Calculated properties

Formula	Symmetry	System	Method	Result
Nb2PbO6	R3	+1.5% biaxial strain in the (0001) plane, other dimensions held	PET-OMAD-S (machine-learned potential)	energy relative to the unstrained cell 3.664 meV/atom; mean in-plane stress, positive in tension 2.766 GPa
SnCuGd	P63mc	+2% uniaxial strain along [1-100]	MACE-MPA-0 (machine-learned potential)	energy relative to the unstrained cell 3.102 meV/atom; uniaxial stress, positive in tension 2.209 GPa